{"formula": "BCoFe", "sg": "Ima2, orthorhombic", "xc": "PBEsol", "density [g/cm³]": 8.136, "mean distance to the nearest neighbour [Å]": 2.104, "lattice constant a [Å]": 4.147, "lattice constant b [Å]": 4.976, "lattice constant c [Å]": 4.968, "mean distance from the Fe site to its 15 nearest neighbours [Å]": 2.447}
{"formula": "Ni2CuSn", "sg": "Ama2", "xc": "PBE", "density of states within about 0.2 eV of the Fermi level [states/eV per atom]": 0.591}
{"formula": "Al2La2MnRh", "sg": "P21/m, monoclinic", "xc": "PBE", "lattice constant a [Å]": 7.198, "lattice constant b [Å]": 4.450, "lattice constant c [Å]": 8.090, "β of the conventional cell [°]": 91.50}
{"formula": "CoNiSi4", "sg": "P4/mmm, tetragonal", "case": "+1% uniaxial strain along [001]", "xc": "GFN1-xTB (tight binding)", "remark": "without LO-TO splitting", "top optical phonon [cm-1]": 354}